First-principles data

TiSi (space group Cmmm)
functional: rVV10
N(E) within ~0.2 eV of E$_{F}$: 0.586 states/eV per atom
mean carrier speed at the Fermi energy: 4.371 10⁵ m/s

V$_{3}$B$_{2}$ (100) (space group P4/mbm), t$_{film}$ = 5.7 Å
functional: GGA-PBE
N(E) within ~0.2 eV of E$_{F}$: 0.931 states/eV per atom

CoAl$_{2}$ (11$\bar{2}$0) (space group P$\bar{3}$m1), t$_{film}$ = 5.5 Å
functional: GGA-PBEsol
N(E) within ~0.2 eV of E$_{F}$: 0.893 states/eV per atom
electron spin polarization in an energy window around E$_{F}$: -29.52 %
largest atomic spin magnetic moment: 1.043 Bohr magnetons

SnSi$_{4}$C$_{3}$Ge$_{2}$ (11$\bar{2}$0) (space group P3m1), t$_{film}$ = 6.9 Å
functional: GGA-PBEsol
remark: doubtful
N(E) within ~0.2 eV of E$_{F}$: 0.159 states/eV per atom

MnFe$_{2}$Co (110) (space group P4mm), t$_{film}$ = 4.0 Å
functional: GGA-PBE
N(E) within ~0.2 eV of E$_{F}$: 1.037 states/eV per atom
electron spin polarization in an energy window around E$_{F}$: -53.68 %
largest atomic spin magnetic moment: 3.617 Bohr magnetons

Si2CGe (space group P3m1)
functional: GGA-PBEsol
N(E) within ~0.2 eV of E$_{F}$: 0.192 states/eV per atom

Ga-I (010), t$_{film}$ = 11.6 Å
functional: PBE+D3(BJ)
remark: doubtful
N(E) within ~0.2 eV of E$_{F}$: 0.563 states/eV per atom

TiTaRu$_{4}$Al$_{2}$ (space group R$\bar{3}$m)
functional: GGA-PBEsol
N(E) within ~0.2 eV of E$_{F}$: 0.555 states/eV per atom
Voigt–Reuss–Hill shear modulus: 112.8 GPa
E$_{VRH}$: 293.0 GPa
elastic stiffness coefficient c$_{11}$: 393.4 GPa
elastic stiffness coefficient c$_{12}$: 167.5 GPa
elastic stiffness coefficient c$_{13}$: 166.4 GPa

WC-type CrC (11$\bar{2}$0) (space group P$\bar{6}$m2), t$_{film}$ = 5.3 Å
functional: GGA-PBEsol
remark: doubtful
N(E) within ~0.2 eV of E$_{F}$: 0.729 states/eV per atom

TiSi2-type TiGe$_{2}$ (001), t$_{film}$ = 13.1 Å
functional: r²SCAN
N(E) within ~0.2 eV of E$_{F}$: 0.640 states/eV per atom

Pd$_{2}$GeSi (010) (space group P2$_{1}$/m), t$_{film}$ = 6.9 Å
functional: GGA-PBEsol
N(E) within ~0.2 eV of E$_{F}$: 0.356 states/eV per atom

CaMg (space group R$\bar{3}$m)
functional: AM05
N(E) within ~0.2 eV of E$_{F}$: 1.014 states/eV per atom
mean carrier speed at the Fermi energy: 4.848 10⁵ m/s

TiPt, (100) thin film, ≈9 Å thick, Pt → Au substitution at the outermost Pt sites
functional: r²SCAN
N(E) within ~0.2 eV of E$_{F}$: 1.097 states/eV per atom

ThBi$_{2}$ (100) (space group P4/nmm), t$_{film}$ = 11.3 Å
functional: r²SCAN
N(E) within ~0.2 eV of E$_{F}$: 0.500 states/eV per atom

PdSe$_{2}$ (100) (space group Pa$\bar{3}$), t$_{film}$ = 12.6 Å
functional: r²SCAN
N(E) within ~0.2 eV of E$_{F}$: 0.372 states/eV per atom

CsFe$_{2}$As$_{2}$ (space group I4/mmm)
functional: GGA-PBEsol
N(E) within ~0.2 eV of E$_{F}$: 0.844 states/eV per atom
electron spin polarization in an energy window around E$_{F}$: -65.46 %
largest atomic spin magnetic moment: 0.859 Bohr magnetons